Simulation summary

Ga3N2As (P3m1) was studied in r2SCAN+D3(BJ), where its theoretical energy gap equals 0.00 eV.